LaYO3 in P3m1, neutral O vacancy (3-fold site), 30-atom cell, from the pure elements; DFT (PBEsol); E_f 6.47 eV
Ti₃Al₂ in R-3m; PBEsol+DMFT; largest long-lived d-shell local moment in the paramagnetic state 0.346 Bohr magnetons; largest instantaneous d-shell moment m_inst 1.683 Bohr magnetons
Zn7Se5Te2 in R3m, neutral Zn vacancy (site 7 of 7), 42-atom cell; DFT (PBEsol) (remark: doubtful); total spin magnetic moment of the cell 0.393 Bohr magnetons; largest on-site spin moment 0.054 Bohr magnetons
TaNbMoMn(110) surface in P4mm, 13.2 Å thick; HISS (remark: doubtful: the cells may be in different spin or electronic states, so their differences needn't come from the stated change); work function Φ 4.71 eV